[TM] CaAuP (space group P6_3/mmc, #194): computed gap between filled and empty levels = 0.000 eV
[DFT-r2SCAN] Ga7AlAs8 (space group P3m1), Fe substituting for Ga (site 2 of 7), 1 in 21: computed gap between filled and empty levels = 0.077 eV
[B3PW91] TaVO5 (space group Pnma, #62), point defect Br_O (site 1 of 4), on 1 of 20 sublattice sites: computed gap between filled and empty levels = 1.748 eV, net spin moment of the cell = 1 μB, largest spin moment on one atom = 0.857 μB
[DFT-HSE06] Cu2CdSnTe4 (space group I-42m), Fe substituting for Cu, 1 in 8: computed gap between filled and empty levels = 0.501 eV, net spin moment of the cell = 3 μB, largest spin moment on one atom = 3.011 μB
[r2SCAN+D3(BJ)-ATM] Ti6Al2O (space group Fm-3m), neutral Ti vacancy, 36-atom cell: computed gap between filled and empty levels = 0.000 eV
[WC] Cs2Bi2O5 (space group P1, #1), point defect N_O (site 5 of 5), 20% N doping: computed gap between filled and empty levels = 0.000 eV
[DFT-PBEsol] 2H beta-CuCNS, point defect Co_Cu, on 1 of 8 sublattice sites: computed gap between filled and empty levels = 0.342 eV
[r2SCAN+rVV10] Pb8Se3Te5 (space group P2/m, #10), neutral point defect Va_Te (site 1 of 3), periodic cell with 32 atoms: computed gap between filled and empty levels = 0.157 eV